Calculated properties

According to HSE, Zn replacing In in ordered In0.25Al0.75P [P-43m] (ordered phase of the alloy) (remark: not checked against measurements) has a highest thermodynamically stable charge state of 0.00 e and a lowest stable charge state of -1 e.
At the DD-PBE0 on HSE06 geometries level, the complex formed by Mg replacing Hf and a missing O atom in ordered Hf0.5Zr0.5O2 [Pc] (polar orthorhombic phase, Hf and Zr in alternate (001) planes, charge -1, spin 1/2, on the O site with 2 Hf and 1 Zr at a mean 2.11 Å, about C1 symmetry, nucleus: Mg with 5 O at 2.09 to 2.19 Å, part of the defect, 3.97 Å from the atom with the most spin) (remark: the isotropic part lacks core polarization) shows an isotropic part of the ²⁵Mg hyperfine tensor of -11.1 MHz and an axial component b of the ²⁵Mg hyperfine tensor (A∥ = A_iso + 2b) of -0.79 MHz.